DFT results

Crystal  Symmetry  System  Functional  Remark  γ_surf [J m-2]
tetragonal Cu4GaY5  #123  (110) slab, 9.7 Å film  DFT-LDA  doubtful: it includes the strain energy of another functional's geometry  1.28
orthorhombic CoNbTa  #69  (110) slab, 6.4 Å film  GGA-PBEsol  -  2.97
orthorhombic Fe5Ir  #65  (010) slab, 13.0 Å film  GGA-PBEsol  -  3.04
LaZrPd2Sb2  P-3m1  (11-20) surface, 9.1 Å film  optB86b-vdW  doubtful: it includes the strain energy of another functional's geometry  1.30
VRh8  I4/mmm  (110) surface, 11.3 Å film  HSE  doubtful: it includes the strain energy of another functional's geometry  2.46
Au2Ga5  C2/c  (001) surface, 12.3 Å film  BEEF-vdW  doubtful: it includes the strain energy of another functional's geometry  0.43
rhombohedral Cu2Ru3TaTi4  #160  (11-20) slab, 8.7 Å film  GGA-PBEsol  -  2.23
monoclinic BaBr2O6  #15  (110) slab, 12.3 Å film  MACE-MPA-0 (machine-learned potential)  -  0.30
L12 Co3V  -  (111) slab, 6.0 Å film  PET-OMat-S (machine-learned potential)  -  2.53
Sr2InSn  P21/m  (100) surface, 18.7 Å film  rev-vdW-DF2  doubtful: it includes the strain energy of another functional's geometry  0.75
MgZn3S4  Cm  (010) surface, 7.7 Å film  GGA-PBEsol  -  0.49
B5P2AsSb2  C2  (100) surface, 11.5 Å film  HISS  doubtful: it includes the strain energy of another functional's geometry  2.20